Calculated properties

With PBE, we obtain for NbW2Al (Fm-3m) (remark: without LO-TO splitting) a top zone-centre optical mode of 305 cm^-1.